DFT results

[harmonic transition-state theory on rev-vdW-DF2] reaction Rh(acac)(cod)* → Rh(acac)* + cod* on Rh(211) precovered with 4.5 Si per nm², 1.78 nm² cell, acac: acetylacetonate, cod: 1,5-cyclooctadiene (remark: this method missed its lab check on clean surfaces' barriers; DFT didn't follow the whole path; may be too fast, as any rise to the separated fragments isn't counted): log10 of the forward rate constant in s⁻¹ (200 °C) = 3.4, log10 of the forward rate constant in s⁻¹ (300 °C) = 5.3, log10 of the forward rate constant in s⁻¹ (400 °C) = 6.6, log10 of the reaction probability per collision from the gas (300 °C) = 0.0
[harmonic transition-state theory on r2SCAN+rVV10//rev-vdW-DF2] Ru(acac)2(CO)2* → Ru(acac)(CO)2* + acac* on Ru(0001) with 15.7 Zn nm⁻² preadsorbed, 1.59 nm² cell, acac: acetylacetonate (remark: the same calculation in rev-vdW-DF2 missed its lab check on clean surfaces' barriers; DFT didn't follow the whole path; may be too fast, as any rise to the separated fragments isn't counted): log10 of the forward rate constant in s⁻¹ (200 °C) = 3.5, log10 of the forward rate constant in s⁻¹ (300 °C) = 5.1, log10 of the forward rate constant in s⁻¹ (400 °C) = 6.2, log10 of the reaction probability per collision from the gas (300 °C) = -8.0
[harmonic transition-state theory on r2SCAN+rVV10//rev-vdW-DF2] CCO* → CO* + C* on O/Mo(321) (O precoverage = 18.9 nm⁻²), 1.11 nm² cell (remark: the same calculation in rev-vdW-DF2 missed its lab check on clean surfaces' barriers; the surface itself rearranges; the layer rearranges into a lower form than its reference; an adsorbed state may be short-lived; the layer has a lower arrangement that the search missed; counts from the reactant's rearranged layer; may include a further rebuilding of the surface): log10 of the forward rate constant in s⁻¹ (200 °C) = -5.5, log10 of the forward rate constant in s⁻¹ (300 °C) = -2.1, log10 of the forward rate constant in s⁻¹ (400 °C) = 0.2
[harmonic transition-state theory on rev-vdW-DF2] elementary step cyclo[CCCH2CH2CCCH2CH]* → cyclo[CCCH2CH2CCCHCH]* + H* on the Ir(100) surface (remark: this method missed its lab check on barriers): log10 of the forward rate constant in s⁻¹ (200 °C) = 3.8, log10 of the forward rate constant in s⁻¹ (300 °C) = 5.6, log10 of the forward rate constant in s⁻¹ (400 °C) = 6.9, log10 of the backward rate constant in s⁻¹ (300 °C, per site at unit coverages) = 3.1
[harmonic transition-state theory on optB88-vdW//rev-vdW-DF2] the reaction SiF3N(CH3)2* → N(CH3)2* + SiF3* on Si/Ti-terminated C54-TiSi2(131) (axes a < b < c) (remark: the same calculation in rev-vdW-DF2 missed its lab check on barriers; DFT didn't follow the whole path): log10 of the forward rate constant in s⁻¹ (200 °C) = 9.7, log10 of the forward rate constant in s⁻¹ (300 °C) = 10.2, log10 of the forward rate constant in s⁻¹ (400 °C) = 10.5, log10 of the backward rate constant in s⁻¹ (300 °C, per site at unit coverages) = 2.4, log10 of the reaction probability per collision from the gas (300 °C) = 0.0